With MACE-MPA-0 (machine-learned potential), we obtain for a (100) slab of niobium diarsenide (C2/m) (8.1 Å thin film) a specific surface energy of 1.40 J/m².

With PET-OMat-S (machine-learned potential), we obtain for a (110) slab of GST (P-1) (10.1 Å thin film) a specific surface energy of 0.12 J/m².

Calculations on a (100) slab of ordered Hf0.75Zr0.25N (Imm2) (7.9 Å thin film) with GGA-PBE yield a specific surface energy of 2.46 J/m².

With MACE-MPA-0+D3(BJ) (machine-learned potential), we obtain for a (010) slab of indium monoselenide (Pnnm) (5.5 Å thin film) a specific surface energy of 0.50 J/m².